Crystal & Space group & Case & Method & Remark & Result \\
\hline
NaCs3H4 & Pmmm & - & rSCAN & doubtful & hole mass (harmonic mean over directions) 0.660 m_e \\
Mg$_{4}$SnSiO$_{8}$ & P3m1 & uniaxially strained by +1% along [0001] & revTPSS & - & hole mass (harmonic mean over directions) 3.343 m_e; energy relative to the unstrained cell 0.845 meV/atom; uniaxial stress, positive in tension 2.656 GPa \\